Calculated properties

According to r2SCAN+rVV10 with HSE06 band edges, cubic LaMg(110) on a cubic ZnS(110) substrate (remark: this method failed a lab check: a barrier's change between two metals on one substrate) has an electron barrier of 0.975 eV and a hole barrier of 2.43 eV.